Simulation summary

compound & space group & theory & result \\
\hline
In$_{4}$AlGaP$_{4}$As$_{2}$ & Cm, #8 & PBE & average distance from Ga to its 4 nearest neighbors 2.472 Å; average distance from Al to its 4 nearest neighbors 2.447 Å \\
InGa$_{3}$As$_{2}$Sb$_{2}$ & Pm, #6 & PBEsol & average distance from Ga to its 4 nearest neighbors 2.564 Å \\
Al3GaO6 & Cm & PBE & average distance from Ga to its 4 nearest neighbors 1.977 Å; average distance from Al to its 4 nearest neighbors 1.830 Å \\
In$_{2}$Ga$_{2}$P$_{3}$As & Amm2, #38 & PBE & average distance from Ga to its 4 nearest neighbors 2.441 Å \\
InGa5N6 & Cm & PBEsol & average distance from Ga to its 4 nearest neighbors 1.959 Å \\
Al$_{3}$As$_{3}$GaInP$_{2}$ & No. 8 & PBE & average distance from Ga to its 4 nearest neighbors 2.466 Å; average distance from In to its 4 nearest neighbors 2.589 Å \\
In2GaAsP2 & Cc & r2SCAN & average distance from Ga to its 4 nearest neighbors 2.404 Å; average distance from In to its 4 nearest neighbors 2.582 Å \\
ScInAlGaN$_{4}$ & Pm, #6 & PBE & average distance from Ga to its 4 nearest neighbors 1.998 Å; average distance from Al to its 4 nearest neighbors 1.933 Å \\
InGaAl3As5 & Cm & PBEsol & average distance from Ga to its 4 nearest neighbors 2.460 Å; average distance from In to its 4 nearest neighbors 2.610 Å \\
Al$_{5}$Ga$_{3}$C$_{2}$O$_{8}$ & P1, #1 & PBEsol & average distance from Ga to its 4 nearest neighbors 1.912 Å \\
ordered Al$_{0.5}$Ga$_{0.5}$N & Cm, #8 & PBE & average distance from Ga to its 4 nearest neighbors 1.971 Å \\
In$_{2}$Ga$_{2}$SbP$_{3}$ & Cmm2, #35 & PBE & average distance from Ga to its 4 nearest neighbors 2.493 Å \\